Task: estimate the DFT-PBEsol result for tetragonal ordered CdSe0.5Te0.5 in P-4m2, #115.
Answer: total-energy difference E − E_P3m1 -4.17 meV/atom

Task: estimate the PET-OMat-S (machine-learned potential) result for 4H-SiC (input structure: variant 2 in space group P63mc) (remark: doubtful: it includes the strain energy of another functional's geometry).
Answer: total-energy difference E − E_P3m1 -780.0 meV/atom

Q: What does DFT-PBEsol give for tetragonal ordered Mg0.75Zn0.25O in P4/mmm, #123 (remark: doubtful: it includes the strain energy of another functional's geometry)?
A: The total-energy difference E − E_P3m1 is -76.09 meV/atom.

Q: What does MACE-MPA-0 (machine-learned potential) give for rhombohedral cobalt zinc oxide (CoZnO2) in R-3m, #166 (C2/m symmetry prior to optimization)?
A: The total-energy difference E − E_P3m1 is 89.74 meV/atom.

Task: estimate the DFT (r2SCAN) result for tetragonal ordered ZnS0.5Se0.5 in P-4m2, #115.
Answer: total-energy difference E − E_P3m1 -3.95 meV/atom

Task: estimate the DFT (LDA) result for tetragonal Ge2Si in I4/mmm, #139 (remark: doubtful: it includes the strain energy of another functional's geometry).
Answer: total-energy difference E − E_P3m1 364.9 meV/atom

Task: estimate the DFT-PBE result for orthorhombic yttrium scandium oxide (Y3ScO6) in Cmc21, #36.
Answer: total-energy difference E − E_P3m1 -38.35 meV/atom

Task: estimate the DFT (r2SCAN) result for cubic Co-Pd compound CoPd in Pm-3m, #221 (remark: doubtful: it includes the strain energy of another functional's geometry).
Answer: total-energy difference E − E_P3m1 12.72 meV/atom

Q: What does PBE+U give for 3R-CuAlO2 (remark: doubtful: it includes the strain energy of another functional's geometry)?
A: The total-energy difference E − E_P3m1 is -402.3 meV/atom.

Task: estimate the DFT (r2SCAN) result for CdZnTe2 in I-42d.
Answer: total-energy difference E − E_P3m1 -22.23 meV/atom

Task: estimate the DFT-PBEsol result for hexagonal ordered Si0.5Ge0.5 in P63/mmc, #194 (remark: doubtful: it includes the strain energy of another functional's geometry).
Answer: total-energy difference E − E_P3m1 263.9 meV/atom

Q: What does BLYP give for RuCo in R-3m (remark: not the ground state; doubtful: it includes the strain energy of another functional's geometry)?
A: The total-energy difference E − E_P3m1 is 67.10 meV/atom.